Simulation summary

Crystal, Space group, Method, Lattice thermal conductivity in its best direction at 300 K by the Boltzmann equation in r2SCAN [W/(m K)]
4H polytype of PbI₂, -, r2SCAN+rVV10, 0.87
half-Heusler TiPtGe, -, r2SCAN, 27.06
wolframite InNbO₄, -, r2SCAN, 12.35
LaPoF, P6₃/mmc, r2SCAN, 3.34